According to r²SCAN, TaN (space group P-6m2) (structure type WC, shear plane (11-22), shear direction [-1-123], other σ_ij = 0) has a relative change in shear-plane spacing at 21% shear strain of 2.5 %, a relative change in shear-plane spacing at 24.5% shear strain of 4.2 %, a relative change in shear-plane spacing at 28% shear strain of 6.9 %, a relative change in shear-plane spacing at 29.8% shear strain of 8.5 % and a relative change in shear-plane spacing at 31.5% shear strain of 11.2 %.

According to RPBE//r²SCAN+rVV10, initially clean monoclinic ZrO2(-111) with 3.0 O per nm² each replaced by 2 Br (lateral cell area of 1.33 nm²) has a vacuum level shift relative to the unmodified surface, referenced to the electrostatic potential deep in the slab of 1.22 eV.

At the r²SCAN on r²SCAN+rVV10 geometries level, the reaction Si-N + HCl → Si-Cl + H-N of one molecule with one Si-N bond in hydrogenated amorphous silicon carbonitride (SiCN:H) with 39% H (modelled as Si36N22C28H54) (at one 1.79 Å bond picked for a low product and as typical, with the attacked Si bonded to 4 N, and the leaving N to 3 Si at angles of 112° and 127° to the bond) (remark: the same calculation in r2SCAN+rVV10 missed its lab check on reaction energies; the glass is a bond-switching model) shows a net reaction energy E_rxn (reference: molecule in vacuum and empty glass matrix, negative values favorable) of -1.47 eV.

At the r²SCAN level, O-deficient orthorhombic Pca2_1 Hf0.75Zr0.25O2 with uncompensated vacancies on 4.69% of the O sites (stress-free, single Hf24Zr8O61 special quasirandom structure, collective polarization reversal through the Pbcm intermediate with oxygen crossing the cation planes) (remark: the same calculation in r2SCAN+rVV10 missed its lab check; real films switch at far lower fields) shows an ideal coercive field from the steepest point of the switching energy profile, forward of 16.1 MV/cm and an intrinsic switching field from the maximum slope of the energy path, backward of 15.0 MV/cm.

According to r²SCAN+rVV10//rev-vdW-DF2, the reaction cyclo[CH2CH2CH2CH2CHCH]* → cyclo[CH2CH2CH2CHCHCH]* + H* on Si-terminated C49-TiSi2(021) (axes a < c < b) (remark: the same calculation in rev-vdW-DF2 missed its lab check) has an activation energy from the adsorbed reactant of 1.15 eV and a transition-state energy referenced to the vapor-phase reactant of -0.22 eV.

At the transition-state theory on RPBE//r²SCAN+rVV10 level, the reaction Ge (second layer) + Si (top layer) → Ge (top layer) + Si (second layer) (direct exchange between the top two layers; the two bonded atoms swap places directly, with no adatom or vacancy to help) on H/Si(001)-(2×1) with ε∥ = +3.0% (2.51 nm² slab cell) (remark: not checked against measurements) shows a lg(k/s⁻¹) at 400 °C of -10.1, a lg(k/s⁻¹) at 600 °C of -4.5, a lg(k/s⁻¹) at 800 °C of -1.0 and a lg(k/s⁻¹) at 1000 °C of 1.4.

According to HSE, a vacancy of As in zinc-blende GaAs (space group F-43m) (charge 0, spin 1/2, about Cs symmetry, nucleus: Ga with 3 As at 2.50 to 2.63 Å and 1 Ga at 2.90 Å, 3.59 Å from the atom with the most spin, mean of 2 alike) (remark: this charge is never the stable one) has a net unpaired spin inside the atomic Voronoi polyhedron of 0.046 electrons, a spin-up minus spin-down s occupation in the atom's PAW sphere of 0.015 electrons, a p-projected spin magnetization within the atom's PAW sphere of 0.009 electrons and an atomic d spin population ρ_d (PAW sphere) of 0.007 electrons.

According to r²SCAN ΔSCF on r²SCAN+rVV10 geometries, a surface Ru atom (bonded to 6 Al and 4 Ru, and to O of the adsorbate; 0.1 Å above the adsorbate-free surface's top heavy atom) beside intact adsorbed SiMe3(OH) on clean (110) surface of RuAl (1.00 nm⁻² coverage) (remark: its lab check passed, but had no case like this; its calibration, in a metal, may not carry over) has a Ru 3d5/2 binding energy (referenced to the Fermi level, calibrated to one measured line) of 278.78 eV.

According to PBE0-D3(BJ)//ωB97X-D3(BJ), the gas-phase dissociative ionization e⁻ + GaMeBr → GaBr⁺ + CH3 + 2 e⁻ (remark: not checked against measurements) has an E_th (thermochemical, 0 K) of 10.44 eV.

At the transition-state theory on HSE06-D3(BJ)//r²SCAN+rVV10 level, the reaction O-H* + TiCl4 → O-TiCl3* + HCl at a full inhibitor layer of acetic acid (bound by AcOH + OH* → C2H3O2* + H2O; 3.4 per nm²) on amorphous SiO2 with 4.1 OH/nm² (lateral cell area 1.45 nm², under 10 Pa of gas) (remark: not checked against measurements; one patch of a glass that a learned potential made; the slab has a lower form; with estimated vibrations) shows an E_a(from adsorbed state, 250 °C) in the Arrhenius rate law of 1.51 eV, a base-10 logarithm of the unimolecular rate constant from the adsorbed state in s⁻¹ at 250 °C of -1.5, a log k_b (base 10, backward reaction, s⁻¹) at 250 °C of 6.0 and a lg of the reactive collision probability at the surface at 250 °C of -10.8.

According to LDA, wurtzite AlN with Lu on 16.7% of the cation sites ((0001) film at +2% biaxial strain, one quasi-random Al40Lu8N48 cell) (remark: not checked against measurements) has a cell length a of 3.252 angstrom and a cell length c of 4.908 angstrom.

According to rev-vdW-DF2, decomposition of adsorbed Ir(CO)3 to adsorbed Ir(CO)2 and adsorbed CO on the Ir(211) surface (remark: this method missed its lab check) has an activation energy from the adsorbed reactant of 0.08 eV.

According to r²SCAN, a Ga atom (neighbours O at 1.84, 1.85 and 1.94 Å; H at 1.58 Å; nearest metal Ga at 3.02 Å; 1.58 Å from the defect) at an O vacancy holding one H (charge -1; as H on metal; the missing O was bonded to 2 Ga and 1 Zn; nearest metals Ga at 1.8 Å, Zn at 2.0 Å, Ga at 2.8 Å, Zn at 3.1 Å and Zn at 3.6 Å) in low-density amorphous structure of InGaZnO4 at 5.24 grams per cubic centimetre (remark: such values missed their lab check; a learned potential made the glass; it may ionize in a larger cell; metals trap two of the electrons, and in HSE06 such forms are almost never as stable as charge +1; the sign means little, as η is near 1) has a ⁷¹Ga C_Q of 18.6 MHz and a quadrupolar asymmetry parameter η_Q of 0.99.

According to harmonic transition-state theory on RPBE//rev-vdW-DF2, the elementary step AlFI* → AlI* + F* at the Al/Co-terminated (110) surface of CoAl (remark: a bond is so stretched that an adsorbate may be little more than its pieces) has a log10 of the forward rate constant in s⁻¹ at 200 °C of -1.0, a log10 of the forward rate constant in s⁻¹ at 300 °C of 1.4 and a log10 of the forward rate constant in s⁻¹ at 400 °C of 3.1.

According to PBEsol with a finer k-mesh on r²SCAN+rVV10 geometries, a shorted metal-ferroelectric-metal structure of Pca2_1 Hf0.5Zr0.5O2(111) with N-terminated WN(0001) as top and bottom electrodes (film thickness 6 cation planes, chemically ordered alloy, NiAs-structured WN strained in-plane to match the film, atomically sharp interfaces, single-domain state, P measured from cubic fluorite) (remark: the same calculation in r2SCAN+rVV10 missed its lab check; an electrode reconstructed; includes any change in the interface's bonding) has a Φ_n(P away from electrode) − Φ_n(P toward electrode) of -0.51 eV.

According to r²SCAN on PBEsol geometries, C atoms randomly occupying interstitial sites in NiSi (space group Pnma) (concentration of 6.2 per 100 lattice sites, initially placed at the site identified by a DFT search) (remark: the interstitials may not be on their most stable site; a cell changed shape, which a film might not allow; not fully relaxed) has a rough proportion of the projected density of states (PDOS) at the Fermi energy due to nickel of 80 %, a rough proportion of the projected density of states (PDOS) at the Fermi energy due to silicon of 16 % and a rough proportion of the projected density of states (PDOS) at the Fermi energy due to carbon of 4 %.

At the PBEsol on HSE06 geometries level, Pt_Si in β-Si3N4 (space group P6_3/m) (charge -3, spin 1/2, about C1 symmetry, nucleus: N with 2 Si at 1.66 to 1.67 Å and 1 Pt at 2.16 Å, 2.16 Å from the atom with the most spin) shows a ¹⁴N Fermi contact hyperfine constant of 58.6 MHz, a dipolar hyperfine coupling T of ¹⁴N (A∥ = A_iso + 2T) of 9.02 MHz, an e²Qq/h (¹⁴N) of -2.47 MHz and a net unpaired spin inside the atomic Voronoi polyhedron of 0.195 electrons.

At the HISS level, fluorine interstitial defect in amorphous In-Ga-Zn oxide of metal composition In:Ga:Zn = 1:2:1 (at a site where it rests at charge -1 as a fluoride ion, with F bonded to Ga at 2.16 Å, Zn at 2.17 Å, In at 2.31 Å, Fermi level at the conduction band minimum, against ½F2) (remark: a learned potential made the glass; not checked against measurements; one site in one model; includes a lasting rearrangement of the glass) shows a defect formation energy E^f[X^q] for q = -1 of -3.68 eV.

According to DD-r²SCAN, Re_Si in 4H-SiC (Si(k) site, total magnetization 2 μ_B (q = +1) and 1 μ_B (q = 0)) (remark: such values missed their lab check) has a full width at half maximum of the emission band at 0 K for electron capture at charge +1 of 0.29 eV and a 0 K emission peak width (FWHM) for capture of a VBM hole by the 0 charge state of 0.31 eV.

According to transition-state theory on ωB97M-V//r²SCAN+rVV10, tetrakis(dimethylamido)hafnium adsorbed on a full inhibitor layer of (dimethylamino)trimethylsilane (bound by SiMe3(NMe2) + H* → SiC3H9* + C2H7N; 2.5 per nm²), less one molecule per cell, on amorphous HfO2 with 6.7 OH/nm² (lateral cell area 1.19 nm², under 10 Pa of gas) (remark: not checked against measurements; one patch of a glass that a learned potential made; with estimated vibrations) has a log10 of the equilibrium fractional coverage by the intact molecule at 250 °C, ignoring reactions of -5.0.

At the LAK on r²SCAN geometries level, an O atom (bonded to 1 In and 3 Zn; 3.06 Å from the defect) at interstitial H (charge +1; as a hydroxyl; nearest metals Zn at 2.2 Å, Zn at 2.3 Å, Zn at 2.4 Å, In at 2.8 Å and In at 2.9 Å) in amorphous In-Ga-Zn oxide (In:Ga:Zn = 5:1:6) (remark: such values missed their lab check; a learned potential made the glass; the sign means little, as η is near 1) shows a ¹⁷O quadrupolar coupling constant C_Q of 2.08 MHz.

At the CCSD(T)//PBE0-D3(BJ) level, the gas-phase reaction Hf(CF3)(NMe2)3 → Hf(NMe2)3 + CF3 (remark: not checked against measurements) shows a bond-breaking enthalpy at 298 K of 360.7 kJ/mol.

At the RPBE on r²SCAN geometries level, v_Hf^0 in Hf (space group P6_3/mmc) (remark: not checked against measurements) shows an energy of formation of 2.24 eV.

At the DD-PBE0 on HSE06 geometries level, the v_Si–v_O pair in Si2N2O (space group Cmc2_1) (charge -3, spin 1/2, about C1 symmetry, nucleus: N with 2 Si at 1.61 to 1.62 Å, 3.77 Å from the atom with the most spin) shows a ¹⁴N Fermi contact hyperfine constant of 3.85 MHz, a dipolar hyperfine coupling T of ¹⁴N (A∥ = A_iso + 2T) of 0.46 MHz, an e²Qq/h (¹⁴N) of -1.14 MHz and a net unpaired spin inside the atomic Voronoi polyhedron of 0.014 electrons.

According to RPBE-D3//r²SCAN+rVV10, HCOOH adsorbed on hydroxylated wurtzite ZnO(10-10), with 3.0 terminal OH, 3.0 bridging OH and 3.0 H2O per nm² (coverage 0.75 per nm², reacted: split into CHO2 (on Zn) and H (on O), 1 O-H bond opened) (remark: not checked against measurements; other products may be lower) has a ΔE_ads, reactive, from the gas phase (exothermic < 0) of -0.82 eV.

At the r²SCAN+rVV10 on rescaled r²SCAN geometries level, O_i in Ru (space group P6_3/mmc) (in equilibrium with O2 at 1 bar, compound phases excluded) (remark: the same calculation in r2SCAN missed its lab check on heats of solution) shows a common logarithm of the equilibrium O-to-host atom ratio in solid solution at 100 °C of -20.5, a common logarithm of the equilibrium O-to-host atom ratio in solid solution at 400 °C of -13.5 and a common logarithm of the equilibrium O-to-host atom ratio in solid solution at 800 °C of -10.2.

At the collision theory for hard spheres 5 Å across level, the gas-phase insertion reaction of SiF2 with ZnCl2 giving Zn(SiClF2)Cl (remark: not checked against measurements; no saddle was found, and the real rate may be far lower; may be far slower at low pressure) shows an upper limit to log₁₀ k at 100 °C (high-pressure limit, k in cm³ molecule⁻¹ s⁻¹) of -9.5, an upper limit to log₁₀ k at 200 °C (high-pressure limit, k in cm³ molecule⁻¹ s⁻¹) of -9.4, an upper limit to log₁₀ k at 300 °C (high-pressure limit, k in cm³ molecule⁻¹ s⁻¹) of -9.4 and an upper limit to log₁₀ k at 400 °C (high-pressure limit, k in cm³ molecule⁻¹ s⁻¹) of -9.4.

According to r²SCAN, the O_i–N_Ge pair in diamond-cubic Ge (lowest-energy configuration for each charge state) (remark: one charge would lose its carrier to a band) has an ε(+/0) − E_v of -0.03 eV, a ∂(ε(+1/0) − E_VBM)/∂P of 37 meV/GPa and a pressure dependence of the (+1/0) level depth below E_C, d(E_C − E_T)/dP of 9 meV/GPa.

At the HSE level, oxygen vacancy (V_O) close to the interface between amorphous HfO2 and amorphous InGa3Zn2O8 (site in the amorphous InGa3Zn2O8 film, 6.3 Å off interface 2, bonds to 3 gallium and 1 zinc) (remark: one site in one model; the glass itself may hold the carrier; a nearby site is lower; a lower state of another sort isn't counted; a lower structure may be missing; this method missed its lab check; includes rebonding) shows a mass-weighted displacement ΔQ between charge states +2 and 0 of 22.5 amu^½ Å.

According to rev-vdW-DF2//r²SCAN+rVV10, CoCp2 adsorbed on bare α-Al2O3(0001) (molecular adsorption, coverage 0.73 nm⁻²) (remark: not checked against measurements; partly dissociated, with a bond stretched by over 18%; a dense layer's value rather than a lone molecule's) has an adsorption energy, defined as E(adsorbate/surface) − E(surface) − E(free adsorbate) of -0.85 eV.

At the HSE level, Sc_i in Si-I (net magnetization 0 μB (q = +3), 1 μB (q = +2)) shows a mass-weighted displacement ΔQ between charge states +3 and +2 of 0.75 amu^½ Å and a maximum atomic displacement between charge states +3 and +2 of 0.04 angstrom.

According to r²SCAN + dilute-defect thermodynamics, PdSi (space group Pnma) (0.2 at.% excess Si) (remark: this method missed its lab check on diffusion in compounds) has an effective Arrhenius activation energy at 300 °C for vacancy-mechanism diffusion along [010] via V_Pd, vacancy formation included of 1.66 eV, an effective Arrhenius activation energy at 300 °C for vacancy-mechanism diffusion along [010] via V_Si, vacancy formation included of 2.46 eV, a Q_eff ∥ b (300 °C, Pd antisite-vacancy pair, formation + migration) of 5.49 eV, an E_a^eff (Pd_i, b axis, 300 °C), formation + migration of 4.17 eV and an E_a^eff (Si_i, b axis, 300 °C), formation + migration of 2.58 eV.